| Compound | Space group | Case | Method | Result |
|---|---|---|---|---|
| YCo4As3 | P4/mmm | - | PBE | volume 14.8 Å³/atom |
| Tl₂PbO₂ | Pnma | - | HSE06 | theoretical E_g 0.86 eV |
| KBeSi | P-6m2 | - | r2SCAN | enthalpy of formation 0.28 eV atom⁻¹ |
| SrTcO₄ | I4₁/a | - | PBE | mass per unit volume 4.55 g/cm3; ΔE vs. competing phases -204 meV/atom; E_coh 5.59 eV atom⁻¹; DOS at E_F 0.28 per eV per atom |
| VMnNi₂Sb₂ | P-4m2 | transition: Curie | PBE linear response, mean field | mean-field Curie temperature from linear-response theory 784 K |
| Ba₃SiO₃ | Cmce | - | r2SCAN | mass per unit volume 5.30 g/cm3; ΔE vs. competing phases 17 meV/atom; E_coh 5.27 eV atom⁻¹ |
| BaCuGa₃N₄ | Cm | - | DD-r²SCANH with spin-orbit coupling | theoretical E_g 1.32 eV |
| Bi2Zn3Te6 | P31m | - | HSE06 | theoretical direct band gap 1.85 eV |